Within transition-state theory on ωB97M-V//r2SCAN+rVV10, the reaction O-[C3H9Si]* + Hf(NMe2)4 → O-Hf(NMe2)3* + [C3H9Si]NMe2 (Hf(NMe2)4 = tetrakis(dimethylamido)hafnium) at a full inhibitor layer of (dimethylamino)trimethylsilane (bound by SiMe3(NMe2) → SiC3H9* + C2H6N*; 0.8 per nm²) on adsorbate-free amorphous HfO2 (1.19 nm² surface unit cell, gas-phase pressure of 10 Pa) (remark: not checked against measurements; one patch of a glass that a learned potential made; with estimated vibrations) is found to have an Arrhenius Ea of the reaction from the adsorbed state at 250 °C of 1.41 eV, a log10 of the first-order rate constant for reaction of the adsorbed species, in s⁻¹, at 250 °C of -0.5, a log kb (base 10, backward reaction, s⁻¹) at 250 °C of -0.9 and a log10 of the reaction probability at 250 °C of -4.3. Within transition-state theory on r2SCAN+rVV10, the reaction [C4H9S]* + NiCp2 → C5H5* + [C4H9S]Ni(C5H5) (NiCp2 = bis(cyclopentadienyl)nickel) at a full inhibitor layer of butanethiol (bound by BuSH → C4H9S* + ½ H2; 5.6 per nm²), less one molecule per cell, on clean TiN(100) (1.78 nm² surface unit cell, gas-phase pressure of 10 Pa) (remark: not checked against measurements; from a constrained structure, not a true saddle; the reference layer relaxed to a lower form; with estimated vibrations) is found to have an Arrhenius Ea of the reaction from the adsorbed state at 250 °C of 4.22 eV, a log10 of the pre-exponential factor for the reaction from the adsorbed state in s⁻¹ at 250 °C of 12.9, a log10 of the first-order rate constant for reaction of the adsorbed species, in s⁻¹, at 250 °C of -27.7 and a log10 of the reaction probability at 250 °C of -40.8. The reaction Ru(PhEt)(Et-chd) → Ru(PhEt)* + Et-chd (Ru(PhEt)(Et-chd) = (1-ethyl-1,4-cyclohexadiene)(ethylbenzene)ruthenium) on a-Si3N4 with 4.3 F/nm² and 4.3 NH/nm² (1.16 nm² surface unit cell, gas-phase pressure of 10 Pa) was studied in transition-state theory on rev-vdW-DF2//r2SCAN+rVV10 (remark: this method missed its lab check on sticking probabilities; a higher saddle may lie on the way; a lower path may exist; an approximate top, which may be no true saddle; crowded by its periodic images; its edge-sharing tetrahedra may be unusually reactive; one patch of a glass that a learned potential made; the slab has a lower form), where its Arrhenius Ea of the reaction from the adsorbed state at 250 °C equals 2.01 eV and its log10 of the first-order rate constant for reaction of the adsorbed species, in s⁻¹, at 250 °C equals -5.5. The reaction O-H* + Ir(MeCp)(chd) → O-Ir(chd)* + MeCpH (Ir(MeCp)(chd) = (1,3-cyclohexadiene)(methylcyclopentadienyl)iridium) at a full inhibitor layer of (dimethylamino)trimethylsilane (bound by SiMe3(NMe2) + H* → SiC3H9* + C2H7N; 0.7 per nm²) on methylated a-SiO2 (SiOCH model) with 2.8 Si-CH3 and 1.4 OH per nm² (1.45 nm² surface unit cell, gas-phase pressure of 10 Pa) was studied in transition-state theory on r2SCAN+rVV10 (remark: not checked against measurements; one patch of a glass that a learned potential made; the slab may have a lower form; with estimated vibrations), where its Arrhenius Ea of the reaction from the adsorbed state at 250 °C equals 1.74 eV, its log10 of the pre-exponential factor for the reaction from the adsorbed state in s⁻¹ at 250 °C equals 13.2, its log10 of the first-order rate constant for reaction of the adsorbed species, in s⁻¹, at 250 °C equals -3.5, its log kb (base 10, backward reaction, s⁻¹) at 250 °C equals 7.9, its Arrhenius-form activation energy for release of the gaseous product from the surface at 250 °C equals 1.13 eV and its log10 of the pre-exponential of the product desorption step in s⁻¹ at 250 °C equals 18.3. The reaction N-H* + HfCp(NMe2)3 → N-Hf(C5H5)(NMe2)2* + HNMe2 (HfCp(NMe2)3 = (cyclopentadienyl)tris(dimethylamido)hafnium) on NH2/H-terminated Si(100)-(2×1) (one of each per dimer, all NH2 on the same side of the dimer row) (1.18 nm² surface unit cell, gas-phase pressure of 10 Pa) was studied in transition-state theory on rev-vdW-DF2//r2SCAN+rVV10 (remark: this method missed its lab check on sticking probabilities), where its Arrhenius Ea of the reaction from the adsorbed state at 250 °C equals 0.47 eV, its log10 of the first-order rate constant for reaction of the adsorbed species, in s⁻¹, at 250 °C equals 5.9, its log kb (base 10, backward reaction, s⁻¹) at 250 °C equals 9.1 and its log10 of the reaction probability at 250 °C equals -8.1. The reaction MoCl5 → MoCl5* (between the inhibitors) at a full inhibitor layer of bis(dimethylamino)dimethylsilane (bound by SiMe2(NMe2)2 + H* → SiC4H12N* + C2H7N; 1.8 per nm²) on amorphous Al2O3 with 7.2 OH per nm² (1.11 nm² cell, gas at 10 Pa) was studied in transition-state theory on r2SCAN+rVV10 (remark: not checked against measurements; from a constrained structure, not a true saddle; one patch of a glass that a learned potential made; the slab has a lower form; the top may be a constrained point on the way into the layer; with estimated vibrations), where its Arrhenius Ea of the reaction from the adsorbed state at 400 °C equals 0.20 eV, its log kb (base 10, backward reaction, s⁻¹) at 400 °C equals 2.3 and its log10 of the site-normalized forward reaction rate in s⁻¹ at 400 °C, treating the reaction as irreversible equals 2.2. The reaction RuO4 → RuO3* + O* on W(110) surface covered by half a monolayer of oxygen on triply coordinated sites in a (2×1) pattern (1.13 nm² surface unit cell, gas-phase pressure of 10 Pa) was studied in transition-state theory on rev-vdW-DF2//r2SCAN+rVV10 (remark: this method missed its lab check on sticking probabilities; a bond of the adsorbed molecule is much longer than in the gas; a higher saddle may lie on the way; a lower path may exist; includes a rearrangement of the surface; other bonds change too), where its Arrhenius Ea of the reaction from the adsorbed state at 250 °C equals 0.27 eV, its log10 of the first-order rate constant for reaction of the adsorbed species, in s⁻¹, at 250 °C equals 10.5 and its log10 of the site-normalized forward reaction rate in s⁻¹ at 250 °C, treating the reaction as irreversible equals 4.3. The reaction NiCp2 → C10H9Ni* + H* (by C-H scission; NiCp2 = bis(cyclopentadienyl)nickel) at a full inhibitor layer of aniline (bound by aniline → C6H6N* + ½ H2; 5.4 per nm²) on pristine Cu(111) (1.48 nm² surface unit cell, gas-phase pressure of 10 Pa) was studied in transition-state theory on r2SCAN+rVV10 (remark: not checked against measurements; a surface atom is drawn up, over an unknown barrier; from a constrained structure, not a true saddle; its electronic state is in doubt; with estimated vibrations), where its Arrhenius Ea of the reaction from the adsorbed state at 250 °C equals 3.04 eV, its log10 of the pre-exponential factor for the reaction from the adsorbed state in s⁻¹ at 250 °C equals 13.1, its log10 of the first-order rate constant for reaction of the adsorbed species, in s⁻¹, at 250 °C equals -16.2 and its log10 of the reaction probability at 250 °C equals -30.0. Within transition-state theory on rev-vdW-DF2//r2SCAN+rVV10, the reaction Hf(NMe2)4 → C8H23HfN4* + H* (by C-H scission; Hf(NMe2)4 = tetrakis(dimethylamido)hafnium) at a full inhibitor layer of benzenethiol (bound by PhSH → C6H5S* + ½ H2; 1.9 per nm²), less one molecule per cell, on pristine Ru(0001) (1.57 nm² surface unit cell, gas-phase pressure of 10 Pa) (remark: not checked against measurements; with estimated vibrations) is found to have an Arrhenius Ea of the reaction from the adsorbed state at 250 °C of 0.37 eV, a log10 of the first-order rate constant for reaction of the adsorbed species, in s⁻¹, at 250 °C of 9.6, a log kb (base 10, backward reaction, s⁻¹) at 250 °C of 6.7 and a log10 of the reaction probability at 250 °C of 0.0. The reaction [C4H9O3P]H* + MoCl5 → [C4H9O3P]MoCl4* + HCl at a full inhibitor layer of butylphosphonic acid (bound by BuPO3H2 + OH* → PC4H10O3* + H2O; 3.4 per nm²) on OH-terminated a-MoO3 (4.1 OH/nm²) as a model for molybdenum native oxide (1.46 nm² surface unit cell, gas-phase pressure of 10 Pa) was studied in transition-state theory on r2SCAN+rVV10 (remark: not checked against measurements; from a constrained structure, not a true saddle; one patch of a glass that a learned potential made; the products lie above the transition state; with estimated vibrations), where its Arrhenius Ea of the reaction from the adsorbed state at 400 °C equals 0.80 eV, its log10 of the first-order rate constant for reaction of the adsorbed species, in s⁻¹, at 400 °C equals 7.2 and its log10 of the reaction probability at 400 °C equals -4.5. Within transition-state theory on rev-vdW-DF2//r2SCAN+rVV10, the reaction [C4H9S]* + MoCl5 → Cl* + [C4H9S]MoCl4 at a full inhibitor layer of butanethiol (bound by BuSH → C4H9S* + H*; 3.6 per nm²) on bare CoSi2(111) with the surface stacking sequence Si/Co/Si (1.10 nm² surface unit cell, gas-phase pressure of 10 Pa) (remark: not checked against measurements; each molecule is taken to wait as the bound ion; the adsorbed precursor is ionized, so this holds only at about one per cell; with estimated vibrations) is found to have an Arrhenius Ea of the reaction from the adsorbed state at 400 °C of 1.90 eV and a log10 of the first-order rate constant for reaction of the adsorbed species, in s⁻¹, at 400 °C of -3.0. The reaction Si-H* + Hf(MeCp)2Me(OMe) → Si-Hf(MeCp)2(OMe)* + CH4 (Hf(MeCp)2Me(OMe) = methoxo(methyl)bis(methylcyclopentadienyl)hafnium) on H-terminated 4H-SiC(0001) (one H per surface Si atom) (0.98 nm² surface unit cell, gas-phase pressure of 10 Pa) was studied in transition-state theory on rev-vdW-DF2//r2SCAN+rVV10 (remark: this method missed its lab check on sticking probabilities; a lower path may exist; on the hexagonally stacked one of this polytype's two terraces), where its Arrhenius Ea of the reaction from the adsorbed state at 250 °C equals 2.26 eV, its log10 of the first-order rate constant for reaction of the adsorbed species, in s⁻¹, at 250 °C equals -10.1, its log kb (base 10, backward reaction, s⁻¹) at 250 °C equals -2.4 and its log10 of the reaction probability at 250 °C equals -23.4. Within transition-state theory on r2SCAN+rVV10, the reaction Ru(EtCp)* + H2 → RuH* + EtCpH on amorphous WO3 with 4.1 OH per nm² (a model of tungsten's native oxide), carrying the product of O-H* + Ru(EtCp)(dmpd) → O-Ru(EtCp)* + Hdmpd (1.46 nm² surface unit cell, gas-phase pressure of 10 Pa) (remark: not checked against measurements; a lower path may exist; one patch of a glass that a learned potential made; the precursor's own reaction is doubtful; with estimated vibrations) is found to have an Arrhenius Ea of the reaction from the adsorbed state at 250 °C of 1.14 eV, a log10 of the pre-exponential factor for the reaction from the adsorbed state in s⁻¹ at 250 °C of 13.1, a log10 of the first-order rate constant for reaction of the adsorbed species, in s⁻¹, at 250 °C of 2.1, a log kb (base 10, backward reaction, s⁻¹) at 250 °C of 7.4 and a log10 of the site-normalized forward reaction rate in s⁻¹ at 250 °C, treating the reaction as irreversible of -4.5. Within transition-state theory on optB88-vdW//r2SCAN+rVV10, the reaction Ge-H* + Ru(tmm)(CO)3 → Ge-Ru(CO)3(tmm·H)* (Ru(tmm)(CO)3 = tricarbonyl(trimethylenemethane)ruthenium) on 2×1-reconstructed Ge(100) with both atoms of each dimer terminated by one H apiece (1.28 nm² surface unit cell, gas-phase pressure of 10 Pa) (remark: r2SCAN+rVV10 missed its lab check on sticking probabilities) is found to have an Arrhenius Ea of the reaction from the adsorbed state at 250 °C of 1.26 eV, a log10 of the first-order rate constant for reaction of the adsorbed species, in s⁻¹, at 250 °C of 1.7, a log kb (base 10, backward reaction, s⁻¹) at 250 °C of -3.7 and a log10 of the reaction probability at 250 °C of -11.2. The reaction Al(iBu)3 → C12H26Al* + H* (by C-H scission; Al(iBu)3 = triisobutylaluminium) at a full inhibitor layer of butanethiol (bound by BuSH → C4H9S* + ½ H2; 5.9 per nm²), less one molecule per cell, on pristine Mo(110) (1.54 nm² surface unit cell, gas-phase pressure of 10 Pa) was studied in transition-state theory on optB88-vdW//r2SCAN+rVV10 (remark: not checked against measurements; an unconfirmed saddle; with estimated vibrations), where its Arrhenius Ea of the reaction from the adsorbed state at 250 °C equals 1.39 eV, its log10 of the first-order rate constant for reaction of the adsorbed species, in s⁻¹, at 250 °C equals -1.5, its log kb (base 10, backward reaction, s⁻¹) at 250 °C equals 6.5 and its log10 of the reaction probability at 250 °C equals -12.5. The reaction Ru(dmbd)(CO)3 → Ru(dmbd)(CO)2* + CO (Ru(dmbd)(CO)3 = tricarbonyl(2,3-dimethylbutadiene)ruthenium) on hydroxylated wurtzite ZnO(0001), with 5.6 bridging OH per nm² (1.08 nm² cell, gas at 10 Pa) was studied in transition-state theory on HSE06-D3(BJ)//r2SCAN+rVV10 (remark: r2SCAN+rVV10 missed its lab check on sticking probabilities; a lower, reacted state exists; the polar slab has an unscreened field), where its Arrhenius Ea of the reaction from the adsorbed state at 250 °C equals 1.52 eV, its log10 of the first-order rate constant for reaction of the adsorbed species, in s⁻¹, at 250 °C equals -2.5, its log kb (base 10, backward reaction, s⁻¹) at 250 °C equals 6.5 and its log10 of the reaction probability at 250 °C equals -13.1. The reaction Hf(NMe2)4 → C8H23HfN4* + H* (by C-H scission; Hf(NMe2)4 = tetrakis(dimethylamido)hafnium) at a full inhibitor layer of butanal (bound by butanal → C4H7O* + H*; 3.8 per nm²) on clean (001) surface of C54-type TiSi2 (1.57 nm² surface unit cell, gas-phase pressure of 10 Pa) was studied in transition-state theory on r2SCAN+rVV10 (remark: not checked against measurements; an unconfirmed saddle; the inhibitors move aside, over an unknown barrier; the slab has a lower form; with estimated vibrations), where its Arrhenius Ea of the reaction from the adsorbed state at 250 °C equals 0.90 eV, its log10 of the first-order rate constant for reaction of the adsorbed species, in s⁻¹, at 250 °C equals -0.6 and its log10 of the reaction probability at 250 °C equals -11.9. The reaction Ru(acac)2(CO)2 → C12H13O6Ru* + H* (by C-H scission; Ru(acac)2(CO)2 = bis(acetylacetonato)dicarbonylruthenium) on pristine Pt(111) (1.67 nm² surface unit cell, gas-phase pressure of 10 Pa) was studied in transition-state theory on rev-vdW-DF2//r2SCAN+rVV10 (remark: this method missed its lab check on sticking probabilities; the adsorbed molecule has a nearly broken bond), where its Arrhenius Ea of the reaction from the adsorbed state at 250 °C equals 0.72 eV and its log10 of the first-order rate constant for reaction of the adsorbed species, in s⁻¹, at 250 °C equals 5.7. Within transition-state theory on r2SCAN+rVV10, the reaction Mo(cht)(CO)3 → Mo(cht)(CO)2* + CO* (Mo(cht)(CO)3 = tricarbonyl(cycloheptatriene)molybdenum) on pristine Co(0001) (0.84 nm² surface unit cell, gas-phase pressure of 10 Pa) (remark: this method missed its lab check on sticking probabilities) is found to have an Arrhenius Ea of the reaction from the adsorbed state at 250 °C of 0.17 eV, a log10 of the pre-exponential factor for the reaction from the adsorbed state in s⁻¹ at 250 °C of 13.1, a log10 of the first-order rate constant for reaction of the adsorbed species, in s⁻¹, at 250 °C of 11.4, a log kb (base 10, backward reaction, s⁻¹) at 250 °C of 4.4 and a log10 of the reaction probability at 250 °C of 0.0.